Computed values

- In2Se6Ta3 [C2, monoclinic]: BEEF-vdW density of states within about 0.4 eV of the Fermi energy 0.318 states/eV per atom
- Sr2Au [I4/mcm]: DFT-PBEsol density of states within about 0.4 eV of the Fermi energy 0.789 states/eV per atom
- Ru5Ni3 [P3m1], Cu substituting for Ru (site 2 of 5), 20% Cu: DFT-HSE06 (remark: doubtful: the cell isn't fully relaxed) density of states within about 0.4 eV of the Fermi energy 0.499 states/eV per atom, spin polarization P close to the Fermi level -18.31 %, net spin magnetisation per cell 4.369 μ_B, highest spin moment of any atom 1.284 μ_B
- Co2NiPd3Ti6 [Cmmm, orthorhombic]: DFT-HSE06 density of states within about 0.4 eV of the Fermi energy 0.758 states/eV per atom
- Co3La3Sb [P63/m, hexagonal], lead substitutional on antimony (Pb_Sb), on 1 of 4 sublattice sites: r2SCAN+rVV10 (remark: doubtful: the cells may differ in a second way, such as a distortion that only some of them made, so their differences needn't come from the stated change) density of states within about 0.4 eV of the Fermi energy 0.854 states/eV per atom, spin polarization P close to the Fermi level -36.86 %, net spin magnetisation per cell 11.14 μ_B, highest spin moment of any atom 1.675 μ_B
- GeRh2Ti [I4/mmm, tetragonal]: optB88-vdW density of states within about 0.4 eV of the Fermi energy 0.514 states/eV per atom
- Ge3Ir4La2Ti [C222, orthorhombic], cobalt substitutional on iridium (Co_Ir) (site 1 of 3), on 1 of 12 sublattice sites: r2SCAN+rVV10 density of states within about 0.4 eV of the Fermi energy 0.640 states/eV per atom
- Au5In4Ni [P-1, triclinic], gallium substitutional on indium (Ga_In) (next to 4 Au and 2 Ni), on 1 of 12 sublattice sites: DFT-r2SCAN density of states within about 0.4 eV of the Fermi energy 0.378 states/eV per atom
- CuGa4Rh3 [C2/m, monoclinic], iridium substitutional on rhodium (Ir_Rh) (12-fold site), on 1 of 12 sublattice sites: HSE12s density of states within about 0.4 eV of the Fermi energy 0.201 states/eV per atom
- C3N3P2Ti8 [P-3m1, trigonal], sulfur substitutional on phosphorus (S_P), 16.7% S substitution: DFT-HSE06 density of states within about 0.4 eV of the Fermi energy 0.230 states/eV per atom
- Ag2AuPt [Pmm2, orthorhombic], neutral vacant silver site (Va_Ag) (next to 6 Ag, 4 Au and 2 Pt), 32-atom simulation cell: DFT-PBEsol density of states within about 0.4 eV of the Fermi energy 0.410 states/eV per atom
- B27-BTi, gallium substitutional on boron (Ga_B), 12.5% Ga substitution: DFT-HSE06 density of states within about 0.4 eV of the Fermi energy 0.333 states/eV per atom
- Mg2Sc3Hf [P4/mmm], In substituting for Mg, 1 in 8: DFT (LDA) density of states within about 0.4 eV of the Fermi energy 1.135 states/eV per atom
- CN2NbW2 [Amm2, orthorhombic], oxygen substitutional on nitrogen (O_N) (next to 2 Nb and 4 W), 10% O substitution: DFT-r2SCAN density of states within about 0.4 eV of the Fermi energy 0.344 states/eV per atom
- Pt9CuSn2 [P4/mmm], neutral Sn vacancy, 24-atom cell: DFT-HSE06 density of states within about 0.4 eV of the Fermi energy 0.624 states/eV per atom
- Ag4Sn2Se5 [C2/m]: DFT-PBEsol density of states within about 0.4 eV of the Fermi energy 0.446 states/eV per atom
- pyrite-type PdSe2, hafnium substitutional on palladium (Hf_Pd), on 1 of 8 sublattice sites: DFT-HSE06 density of states within about 0.4 eV of the Fermi energy 0.470 states/eV per atom
- CaCo6Sb4 [P-6m2, hexagonal], neutral vacant cobalt site (Va_Co) (10-fold site), 33-atom simulation cell: DFT-PBEsol density of states within about 0.4 eV of the Fermi energy 0.834 states/eV per atom, spin polarization P close to the Fermi level -3.33 %, net spin magnetisation per cell 1.472 μ_B, highest spin moment of any atom 0.280 μ_B
- In3Te3Y10 [P-62m, hexagonal], bromine substitutional on tellurium (Br_Te), on 1 of 6 sublattice sites: r2SCAN+rVV10 density of states within about 0.4 eV of the Fermi energy 0.701 states/eV per atom
- Pt5Zn [P4/mmm, tetragonal], nickel substitutional on platinum (Ni_Pt) (site 2 of 3), on 1 of 20 sublattice sites: HISS density of states within about 0.4 eV of the Fermi energy 0.709 states/eV per atom
- CCrTi [R3m, rhombohedral], neutral vacant carbon site (Va_C), 36-atom simulation cell: MS1 density of states within about 0.4 eV of the Fermi energy 0.761 states/eV per atom
- SrPtAlGaSi [C2]: DFT-HSE06 density of states within about 0.4 eV of the Fermi energy 0.305 states/eV per atom
- IrCo5Al6 [Cmmm]: DFT-r2SCAN density of states within about 0.4 eV of the Fermi energy 0.421 states/eV per atom
- Cu2GeNiS4 [Fmm2, orthorhombic]: DFT-PBEsol density of states within about 0.4 eV of the Fermi energy 0.643 states/eV per atom, spin polarization P close to the Fermi level -8.10 %
- CoNi9Zr2 [P4/mmm, tetragonal], neutral vacant cobalt site (Va_Co), 48-atom simulation cell: DFT-r2SCAN density of states within about 0.4 eV of the Fermi energy 0.585 states/eV per atom, spin polarization P close to the Fermi level -64.31 %, net spin magnetisation per cell 15.73 μ_B, highest spin moment of any atom 2.249 μ_B
- Bi8Cu3La4 [P-4m2, tetragonal], neutral vacant copper site (Va_Cu) (site 1 of 3), 30-atom simulation cell: DFT (LDA) density of states within about 0.4 eV of the Fermi energy 0.433 states/eV per atom
- Al2Mg3Pd4 [P-3m1, trigonal]: N12 density of states within about 0.4 eV of the Fermi energy 0.379 states/eV per atom
- CaHfIr [P4/nmm, tetragonal]: HSE03 density of states within about 0.4 eV of the Fermi energy 0.803 states/eV per atom
- HfNi4Pt [F-43m, cubic]: PBEsol+SOC density of states within about 0.4 eV of the Fermi energy 1.113 states/eV per atom
- GeNb4Se8 [P-1, triclinic], neutral germanium-on-niobium antisite (Ge_Nb) (site 1 of 2), 26-atom simulation cell: DFT (LDA) density of states within about 0.4 eV of the Fermi energy 0.435 states/eV per atom
- Sn3Sr2Zn5 [Cmm2, orthorhombic], calcium substitutional on strontium (Ca_Sr) (next to 4 Sn and 12 Zn), on 1 of 6 sublattice sites: r2SCAN+SOC density of states within about 0.4 eV of the Fermi energy 0.248 states/eV per atom
- C2Y [C2/m, monoclinic], nitrogen substitutional on carbon (N_C) (next to 1 C), on 1 of 16 sublattice sites: DFT-PBEsol density of states within about 0.4 eV of the Fermi energy 0.146 states/eV per atom